When GaKH₂ in Cmcm, no. 63 is calculated with PET-OMat-S (machine-learned potential), the average volume per atom is 18.7 Å³/atom.
We ran HSE12s on a V_{Hf}⁰ center in PdFe₄Hf in F4̄3m, no. 216 (24-atom host supercell) (remark: doubtful: the run may have ended in a false, metastable or unconverged electronic or spin state) and found that its DOS near EF (about ±0.4 eV) is 0.497 states/eV per atom, its spin polarization ratio near the Fermi energy is -34.33 %, its net spin magnetization integrated over the cell is 45.68 μ_B and its largest local magnetic moment (spin contribution) is 3.298 μ_B.
We ran GGA-PBEsol on Nb₃CN₂(010) in P2₁, no. 4 (thickness t = 15.6 Å) and found that its surface energy σ is 2.66 J/m^2.
When ZrSc2Ir6Co3 in C2/m is calculated with r²SCAN, the average volume per atom is 14.8 Å³/atom.
We ran r²SCAN on a neutral N-on-C antisite in Hf2ZrC2N in P-3m1 (24-atom cell) and found that its DOS near EF (about ±0.4 eV) is 0.180 states/eV per atom.
We ran DFT-LDA on a P_{O} center in CsO in Cmce, no. 64 (1 of 16 replaced) and found that its net spin magnetization integrated over the cell is 1 μ_B and its largest local magnetic moment (spin contribution) is 0.690 μ_B.
When MoZr₅(110) in P4/mmm, no. 123 (thickness t = 7.0 Å) is calculated with HSE, the computed energy band gap is 0.00 eV.
When a (11-20) film of Mn3N (about 8 Å thick, with Fe for the outermost Mn) is calculated with r²SCAN (remark: doubtful), the net spin moment is 1.05 Bohr magnetons per atom.
When a La_{Ba} center in BiPtBa in P6̄m2, no. 187 (1 of 8 replaced) is calculated with HSE (remark: doubtful), the DOS near EF (about ±0.4 eV) is 0.475 states/eV per atom.
When an Au_{Rh} center in GaRhV₆ in Pm3̄, no. 200 (1 of 4 replaced) is calculated with GGA-PBEsol, the DOS near EF (about ±0.4 eV) is 1.175 states/eV per atom.
We ran GGA-PBEsol on the (11-20) surface of FePd3 in R-3m (4.1 Å film) and found that its surface energy σ is 2.03 J/m^2.
We ran HSE on Sc₂AsS in R3̄m, no. 166 and found that its DOS near EF (about ±0.2 eV) is 0.303 states/eV per atom and its mean carrier speed at the Fermi energy is 7.536 10⁵ m/s.